electron-induced dipolar dissociation of gaseous GeHF3 into F⁻ and GeHF2⁺ by ωB97M-V//ωB97X-D3(BJ) (remark: not checked against measurements) -> thermochemical onset at 0 K 11.03 eV